First-principles data

[scalar-relativistic r2SCAN] isolated neutral Cr–In diatomic system, lowest electronic state found, the interaction energy over the bare nuclei's repulsion (remark: not checked against measurements): φ(r = 0.6 Å) = 0.0371, φ(r = 0.7 Å) = 0.0245, φ(r = 0.8 Å) = 0.0169, φ(r = 0.9 Å) = 0.0121, φ(r = 1 Å) = 0.00890, φ(r = 1.1 Å) = 0.00659
[ωB97M-V//ωB97X-D3(BJ)] oxidative addition of CH4 to Rh(acac)(CO) to form RhH(acac)(CH3)(CO) in the gas phase, acac: acetylacetonate (remark: this method missed its lab check on transition metals' reaction enthalpies; a species has a lower, rearranged form): enthalpy change of the reaction at 298 K = -25.5 kJ mol⁻¹, Gibbs free energy of reaction at 100 °C and 1 bar = 24.9 kJ mol⁻¹, Gibbs free energy of reaction at 200 °C and 1 bar = 38.5 kJ mol⁻¹, Gibbs free energy of reaction at 300 °C and 1 bar = 51.9 kJ mol⁻¹, Gibbs free energy of reaction at 400 °C and 1 bar = 65.0 kJ mol⁻¹
[CCSD(T)//ωB97X-D3(BJ)] the gas-phase dissociation PH → P + H (remark: not checked against measurements): bond dissociation energy at 0 K = 2.99 eV
[r2SCAN+rVV10] Nb_6 cluster supported on a MoS2 monolayer, lowest flat-lying form: smallest Nb-Nb separation within the cluster = 2.88 Å, distance to the nearest surface S atom = 2.32 Å, cluster net charge from Bader analysis = 4.81 e, μ_spin(cluster), Hirshfeld = 0.1 μB, E_adh (vs. isolated cluster at its as-adsorbed geometry, positive if bound) = 12.21 eV
[r2SCAN+rVV10//rev-vdW-DF2] C6H6 adsorbate layer on the Al-terminated (110) surface of γ-TiAl, 1.83 nm² cell (remark: not checked against measurements; at best metastable in rev-vdW-DF2; a forced packing, past saturation; the program warned about an electronic state; the slab's lower magnetic state isn't used): average E_ads at 4.4 adsorbates/nm², negative for exothermic adsorption = 1.49 eV
[HSE06 on r2SCAN+rVV10 geometries] polar o-phase of HfO2 (Pca2₁), (011) film at +1% biaxial strain, lowest unconstrained path found for polarization reversal in 32 formula units (remark: the saddle is unconfirmed): theoretical band gap (at the transition state) = 6.22 eV
[DFT (LDA)] rutile TiO2, (110) film at 0% biaxial strain, space group P42/mnm, the ideal rutile cell's axes a ≤ b (remark: the same calculation in PBEsol on the r2SCAN+rVV10 structure missed its lab check): optical dielectric constant along the a axis = 7.44, relative permittivity at optical frequencies for E ∥ b = 7.44, ε_∞ along c = 8.87
[DFT (r2SCAN)] isolated Mg atom dissolved in a-SiO2 (OH:Si = 1:6), charge +2, Fermi level at mid-gap, mean over cells' lowest sites (remark: not checked against measurements; the glass is a bond-switching model): formation energy with μ_Mg = E(bulk Mg) = -1.04 eV, formation energy with μ_Mg set to the energy of an isolated Mg atom = -2.75 eV
[PBE0-D3(BJ)] gaseous [AlCl2(OMe)]2: Al-Cl bond distance, center to ligand = 2.091 Å, Al-O bond distance, center to ligand = 1.816 Å, intrinsic atomic orbital partial charge on the central aluminum = 1.15 e, net atomic charge of the central aluminum atom by Bader partitioning = 2.48 e, distance between the two central atoms = 2.745 Å
[hybrid DFT (HSE06)] wurtzite-type Al0.67Sc0.33N doped with calcium on 8.33% of the cation sites and oxygen on 8.33% of the anion sites, stress-free, one quasi-random Al28Sc16Ca4N44O4 cell, single domain (remark: the same calculation in r2SCAN+rVV10 missed its lab check): d33 = 23.9 pm/V, d31 = -9.1 pm/V, d15 = -3.3 pm/V, d33,f (clamped film, along c) = 12.17 pm/V
[DFT (LDA)] layered hexagonal (held flat) AlN with Ca on 25% of the cation sites and Zr on 25% of the cation sites, stress-free, one quasi-random Al24Ca12Zr12N48 cell (remark: not checked against measurements): E − E_wz = 63.9 meV per formula unit
[optB88-vdW//rev-vdW-DF2] the reaction cyclo[C(CHCH3)CCCHCH]* → cyclo[C(CHCH2)CCCHCH]* + H* on Si-terminated NiSi2(111) (remark: not checked against measurements): surface reaction energy ΔE, each adsorbate in its own cell = 0.29 eV
[transition-state theory on optB88-vdW//r2SCAN+rVV10] amorphous Al2O3 with 7.2 OH per nm², bis(tert-butylimido)bis(dimethylamido)molybdenum adsorbed, 2.22 nm² cell, gas at 10 Pa (remark: not checked against measurements; includes a surface proton's move; one patch of a glass that a learned potential made; the slab has a lower form): base-10 logarithm of the equilibrium fractional coverage of the intact adsorbate at 250 °C, without reactions = -4.6
[CCSD(T)//ωB97X-D3(BJ)] gas-phase EI fragmentation pathway SbH2I + e⁻ → SbHI + H⁺ + 2e⁻ (remark: not checked against measurements): 0 K thermochemical threshold energy = 16.26 eV
[ωB97M-V/SMD//B3LYP-D4] the aqueous cleavage of the Ge-Ge bond of GeF3-GeH3 (a cluster model of germanium) by F⁻, 3 further explicit waters, etchant at 1 mol/L, associative path (remark: this method missed its lab check; ωB97M-V's barriers for Ge and SiGe are far above those from measured etch rates): largest free energy barrier at 25 °C measured from the reactants or any preceding minimum = 145.2 kJ mol⁻¹, log10 of the reaction rate per bond in 1/s from the Eyring equation at 25 °C with 1 M etchant = -12.6, per-bond log_10(k_TST/L mol⁻¹ s⁻¹) at 25 °C in the dilute limit = -11.0
[hybrid DFT (HSE06)] interstitial oxygen near the interfaces of a HfO2/SiO2 bilayer dielectric on Si(110), 0.7 Å into the amorphous SiO2 from interface 3, the second interface of SiO2 with HfO2, bonded to 1 Hf + 1 O at charge 0, bonded to 3 Hf at charge -2 (remark: one site in one model; one charge is only metastable; a lower state of another sort isn't counted; the defect moves or rebonds away from this site; its depth differs with its charge; this method missed its lab check): defect level (-1/-2) above E_V of silicon = -1.44 eV, separation of the Si conduction-band bottom from the -1/-2 charge-state transition level, E_CBM − ε = 2.57 eV, E_t − E_v (-1/-2), a-HfO2 = 1.14 eV, conduction band minimum of amorphous HfO2 minus the (-1/-2) charge transition level = 4.41 eV, E_t − E_v (-1/-2), a-SiO2 = 1.84 eV, conduction band minimum of amorphous SiO2 minus the (-1/-2) charge transition level = 5.63 eV
[r2SCAN+rVV10] (0001)-oriented GaN with OH (θ = 0.75) and H2O (θ = 0.25) on separate top Ga atoms, after Cl-for-OH substitution at an areal density of 2.9 × 10¹⁴ cm⁻², 1.05 nm² cell (remark: from a provisional projection; the polar slab has an unscreened field; the starting surface has a lower form): ICOHP_avg,before of retained Ga–N back bonds for surface Ga that ends up bonded to 1 added Cl = -5.61 eV, mean ICOHP per intact Ga–N back bond in the modified surface, surface Ga carrying 1 added Cl = -5.63 eV
[HSE06-D3//r2SCAN+rVV10] Zr(NEtMe)4 adsorbed on bare Cu2O(111), coverage 0.81 per nm², intact (remark: not checked against measurements; the surface is metastable, as it has a lower form): binding energy to the surface (negative if bound) = -3.76 eV
[LAK on r2SCAN geometries] In-Ga-O in the amorphous phase (In:Ga at. ratio 2:1), O atom (bonded to 1 In and 2 Ga; to 2 In and 2 Ga without the defect; 3.50 Å from the defect) at interstitial H (charge +1; as a hydroxyl; nearest metals Ga at 2.4 Å, In at 2.4 Å, Ga at 2.6 Å, Ga at 2.6 Å and In at 2.8 Å) (remark: such values missed their lab check; a learned potential made the glass; includes a lasting rearrangement of the glass): ¹⁷O quadrupole coupling constant (C_Q) = -2.98 MHz
[transition-state theory on rev-vdW-DF2//r2SCAN+rVV10] bare copper(111), reaction [C6H12S]H* + RuO4 → [C6H12S]ORuO2(OH)* at a full inhibitor layer of hexanethiol (bound by HexSH → C6H13S* + ½ H2; 6.1 per nm²), 1.48 nm² cell, gas at 10 Pa (remark: not checked against measurements; from a constrained structure, not a true saddle; other bonds change too; the top may be a constrained point on the way into the layer; with estimated vibrations): log10 of the reverse rate constant in s⁻¹ at 250 °C = -7.3
[r2SCAN on r2SCAN+rVV10 geometries] amorphous Si-O-C network in which 9% of the atoms are C and none are H (model stoichiometry Si42C10O64), reaction Si-O + HF → Si-F + H-O of one molecule with one Si-O bond, at one 1.6 Å bond picked as typical, with the attacked Si bonded to 3 O and 1 C, and the leaving O to 2 Si at an angle of 131° to the bond (remark: not checked against measurements; the glass is a bond-switching model): energy of the pre-reaction complex relative to the gas-phase molecule and the bare glass = -0.30 eV
[PBEsol ΔSCF on r2SCAN+rVV10 geometries] bare CoSi2(111), ending in a Si-Co-Si trilayer, surface Si atom (bonded to 3 Co and 2 Si, and to Cl and Mo of the adsorbate; 0.1 Å above the adsorbate-free surface's top heavy atom) beside intact adsorbed MoO2Cl2, coverage 0.91 per nm² (remark: its lab check passed, but had no case like this; partly dissociated, with a bond stretched by over 18%): Si 2p3/2 core-level binding energy relative to E_F (calibrated against one experimental peak) = 99.84 eV, Si 2p3/2 relative binding energy (substrate line set to zero) = 0.27 eV
[DFT (PBEsol)] Mn5Si3-type Y5Si3, r2SCAN structure: product of bulk resistivity and electron mean free path for current along a, with constant mean free path = 42.5 ×10⁻¹⁶ Ω m², c-axis ρ₀λ figure of merit in the constant-mean-free-path approximation = 33.5 ×10⁻¹⁶ Ω m², ρ_0λ from the directionally averaged conductivity in the constant-mean-free-path approximation = 39.0 ×10⁻¹⁶ Ω m²
[PBE0-D3(BJ)] the gas-phase reaction SiBr4 + HF → SiFBr3 + HBr (remark: not checked against measurements; the barrier from the reactants' complex may be much higher): one-step enthalpic barrier at 298 K, measured from the isolated reactants = 120.4 kJ mol⁻¹, activation entropy ΔS‡ at 298 K and 1 bar, elementary step, referenced to the isolated reactants = -122 J/(mol K)
[DFT (r2SCAN)] monoclinic zirconium dioxide in P2_1/c, monoclinic, Pd_Zr: d_NN(Pd–O) at q = -2 = 1.97 Å, Pd dopant offset from the lattice site at q = -2 = 0.79 Å, d_NN(Pd–O) at q = -3 = 2.07 Å, Pd dopant offset from the lattice site at q = -3 = 0.80 Å, d_NN(Pd–O) at q = -4 = 1.96 Å, Pd dopant offset from the lattice site at q = -4 = 1.28 Å
[DFT (r2SCAN)] O-site F in amorphous In-Zn mixed oxide ([In]:[Zn] = 5:1), charge +1, as a fluoride ion, with F bonded to In at 2.17 Å, In at 2.18 Å (remark: a learned potential made the glass): highest harmonic frequency from a partial Hessian of the defect atoms only = 406 cm^-1, q_Bader of that F = -0.81 e
[r2SCAN+rVV10] Nb(110) with a terrace Cl coverage of 0.8 nm⁻², etch step *Nb + *Cl → NbCl(g) (the Nb is an adatom, and takes Cl from the terrace), 1.23 nm² cell (remark: not checked against measurements; the open-shell product is less sure; the saddle may be that of another motion): overall energy barrier, desorption included (largest energy rise from any state to any later state) = 5.86 eV
[DFT (r2SCAN)] Cl occupying the oxygen site in amorphous 2:1:1 In-Ga-Zn oxide, at an O site originally bonded to Ga at 1.87 Å, Zn at 2.00 Å, In at 2.06 Å, Zn at 2.09 Å (remark: a learned potential made the glass; not checked against measurements; one site in one model; may include the glass's own relaxation; in a larger cell the conduction band may take its electrons): charge-state transition level (+/-) under the CBM = -0.83 eV
[hybrid DFT (HSE06)] InGaZnO4 (amorphous, low density, 5.24 g/cm³), O vacancy (charge +1; the missing O was bonded to 1 Ga and 2 Zn; nearest metals Ga at 1.8 Å, Zn at 2.0 Å, Zn at 2.2 Å, Zn at 3.0 Å and Ga at 3.6 Å) (remark: not checked against measurements; a learned potential made the glass): excess energy over the mean of the next higher and next lower charge states (positive means never the ground state) = 1.11 eV
[ωB97X-D3(BJ)] an intermediate of the gas-phase insertion MoO2I2 + SiF2 → MoO2(SiF2I)I, singlet, with both the old and the new bonds: Mo–I distance (bond broken in the reaction) = 2.91 Å, MBO of the Mo–I bond that breaks in the reaction = 0.57, Mo–Si distance (bond formed in the reaction) = 2.49 Å, MBO of the Mo–Si bond that forms in the reaction = 0.87, Si–I distance (bond formed in the reaction) = 2.48 Å, MBO of the Si–I bond that forms in the reaction = 0.92
[optB88-vdW//rev-vdW-DF2] step NH* + O* → OH* + N* on the (10-11) facet of Ru (remark: the same calculation in rev-vdW-DF2 missed its lab check): activation energy relative to the separately adsorbed reactants = 1.43 eV
[ωB97M-V//ωB97X-D3(BJ)] gaseous Ru(acac)(CO), name: (acetylacetonato)(carbonyl)ruthenium (remark: a ground state's spin is unsure; spin-contaminated): E(anion//anion) − E(anion//neutral) = -0.19 eV